| crystal | system | method | remark | number of broken back bonds in the cell |
|---|---|---|---|---|
| Si0.5Ge0.5(100)-(2×1) surface with one H on each dimer atom, after Br has replaced 4.9 H per nm² | surface area of 1.23 nm² per cell | r2SCAN+rVV10 | one random arrangement of the alloy | 0.0 |
| α-cristobalite SiO2(101) with 4.9 single silanols per nm², after replacing 2.5 OH per nm² by F | 1.63 nm² cell | r2SCAN+rVV10 | - | 0.0 |
| initially bare MgO(100) surface at HBr coverage of 5.7 nm⁻² | surface area of 1.41 nm² per cell | r2SCAN+rVV10 | a rebuilt layer, which a real surface needn't reach | 10 |
| Rh(111) slab, initially bare, with H surface coverage of 16.1 atoms per square nanometre | surface area of 0.75 nm² per cell | r2SCAN+rVV10 | r2SCAN+rVV10's magnetism here may be an artefact | 0.0 |
| initially bare Cu(111), after adsorbing 4.6 O per nm² | 0.66 nm² cell | r2SCAN+rVV10 | - | 0.0 |
| Al(110) slab, initially bare, with N surface coverage of 17.8 atoms per square nanometre | surface area of 0.90 nm² per cell | r2SCAN+rVV10 | a rebuilt layer, which a real surface needn't reach | 48 |
| initially bare anatase TiO2(101), after replacing 5.2 O per nm² by S | 1.16 nm² cell | r2SCAN+rVV10 | - | 0.0 |
| reorganized amorphous Al2O3 surface with OH termination after HCl adsorption to a coverage of 3.6 nm⁻² | surface area of 1.11 nm² per cell | r2SCAN+rVV10 | a rebuilt layer, which a real surface needn't reach; one patch of a glass that a learned potential made | 3 |
| (2×1)-reconstructed Si(100) with one H on every dimer atom after H→F exchange of 6.8 per nm² | surface area of 1.18 nm² per cell | r2SCAN+rVV10 | - | 0.0 |
| 2D MoS2 (one monolayer thick) after uptake of 8.6 O atoms per nm² | surface area of 1.40 nm² per cell | r2SCAN+rVV10 | a rebuilt layer, which a real surface needn't reach | 12 |
| initially clean w-ZnO(10-10) with 4.5 × 10¹⁴ adsorbed H atoms/cm² | surface area of 1.34 nm² per cell | r2SCAN+rVV10 | - | 0.0 |
| fluorinated monoclinic ZrO2(001) carrying 7.5 μ-F per nm², after 5.6 HF per nm² have adsorbed | surface area of 1.07 nm² per cell | r2SCAN+rVV10 | a rebuilt layer, which a real surface needn't reach | 2 |
| initially bare Ru(0001), after adsorbing 11.9 F per nm² | 0.76 nm² cell | r2SCAN+rVV10 | - | 0.0 |
| F-terminated bixbyite In2O3(111) (fluorinated, 3.4 bridging F nm⁻²) with an additional 1.1 HF nm⁻² adsorbed | surface area of 1.78 nm² per cell | r2SCAN+rVV10 | a rebuilt layer, which a real surface needn't reach | 4 |
| InP(110) + 20.4 F/nm² (adsorbed on the bare surface) | surface area of 1.47 nm² per cell | r2SCAN+rVV10 | a rebuilt layer, which a real surface needn't reach | 12 |
| reorganized amorphous InGaZnO4 surface with OH termination after HCl adsorption to a coverage of 0.9 nm⁻² | surface area of 1.16 nm² per cell | r2SCAN+rVV10 | a rebuilt layer, which a real surface needn't reach; one patch of a glass that a learned potential made | 3 |
| structurally rearranged, initially clean (001) face of monoclinic HfO2 with 2.8 oxygen atoms per square nanometer each replaced by 2 Cl | surface area of 1.05 nm² per cell | r2SCAN+rVV10 | a rebuilt layer, which a real surface needn't reach | 4 |
| cubic TaN(100), initially unterminated, after 5.2 N/nm² were exchanged for 3 Cl each | surface area of 0.77 nm² per cell | r2SCAN+rVV10 | a rebuilt layer, which a real surface needn't reach; r2SCAN+rVV10's magnetism here may be an artefact; the slab may be too thin; the starting surface has a lower form | 12 |
| AlN(10-10), with one OH on each top Al and one H on each top N, after adsorbing 1.1 HF per nm² | surface area of 0.93 nm² per cell | r2SCAN+rVV10 | a rebuilt layer, which a real surface needn't reach; the starting surface has a lower form | 6 |
| GaN(0001) (initially 0.75 ML NH2 + 0.25 ML NH3 filling the Ga top sites) with 1.0 F atoms per nm² in place of NH2 | surface area of 1.05 nm² per cell | r2SCAN+rVV10 | the polar slab has an unscreened field | 0.0 |
| NiAl(110) + 1.1 S/nm² (adsorbed on the bare surface) | surface area of 0.92 nm² per cell | r2SCAN+rVV10 | - | 0.0 |
| initially bare W(110), after adsorbing 3.5 Cl per nm² | 0.85 nm² cell | r2SCAN+rVV10 | - | 0.0 |
| β-Si3N4(0001) (6.0 OH/nm², 6.0 NH/nm²) after F substitution of 6.0 OH/nm² | surface area of 1.50 nm² per cell | r2SCAN+rVV10 | the starting surface has a lower form | 0.0 |
| Mo(100) slab, initially bare, with F surface coverage of 10.1 atoms per square nanometre | surface area of 0.79 nm² per cell | r2SCAN+rVV10 | r2SCAN+rVV10's magnetism here may be an artefact | 0.0 |